First-principles data

SrNbNO₂ (space group P4/mmm) was studied in PET-MAD-S 1.6 (machine-learned potential), where its θD^el equals 620.6 K.

Within GGA-PBEsol, Nb₄Ni₃Rh (space group Pmmm) is found to have a θD^el of 359.8 K.